Simulation summary

| Formula | Space group | Method | Average volume per atom [Å^3/atom] |
|---|---|---|---|
| monoclinic ordered ZrSe<sub>0.75</sub>Te<sub>1.25</sub> | Cm | rev-vdW-DF2 | 28.8 |